Computed values

At the PBEsol+D3 level, a (100)-oriented surface of Hg5Se4Te [I-4m2] (6.6 Å film) shows a CBM depth below vacuum of 4.3 eV.
According to DFT-PBE, NiAuSn8 [C222] has a bulk modulus B0 of 54 GPa.
At the PBE+D3(BJ) level, a sheet of Sb2AsClBr2 [Pmn21] (1 layer) (remark: doubtful: the cell's symmetry or starting geometry may have kept it from a lower structure) shows a CBM depth below vacuum of 4.5 eV.
At the PBE+D3(BJ) level, SiSeS [Ima2] shows an average volume per atom of 26 A^3/atom.
At the DFT-PBEsol level, a neutral Al vacancy (site 1 of 7) in WAl4 [P1] (30-atom cell) (remark: doubtful: it relaxed to a cell whose proportions differ from the given one's by over 8%) shows a density of electronic states g(E) within roughly 0.4 eV on either side of the Fermi level of 0.419 states/eV per atom.
At the PET-OMat-S (machine-learned potential) level, the (10-10) surface of hcp Tc [P63/mmc] (9.4 Å film) shows a surface energy σ of 2.5 J m-2.
At the r2SCAN+rVV10 level, the (001) surface of Pt2Mo-type VNi2 [Immm] (11.3 Å film) shows a workfunction of 5.0 eV.
According to DFT-PBEsol, a (010)-oriented surface of HfZrO4 [P2_1/c] (7.3 Å film) has a CBM depth below vacuum of 3.9 eV.